compound	symmetry	case	method	result
AsPSiZn	Cc, no. 9	-	r2SCAN	length of lattice vector a 7.762 Å; cell length b 7.763 Å; unit-cell parameter c 6.574 Å; mass density 4.117 g/cc; average nearest-neighbour interatomic distance 2.308 Å; β angle of the conventional unit cell 125.7 degrees
Al2Au3GaTe6	Cm, no. 8	-	PET-MAD-S 1.6 (machine-learned potential)	aggregate shear-wave velocity V_S 1.476 km/s; Debye temperature Θ_D from the average sound velocity 158.0 K
IrO4W	Cmmm, no. 65	-	PBE	density of states within about 0.2 eV of the Fermi energy 0.277 states/eV per atom; Hill shear modulus 92.46 GPa; E_VRH 248.3 GPa
InAlPAs	P3m1	(11-20) surface, 8.2 Å film	HSE06	calculated band-gap energy 2.35 eV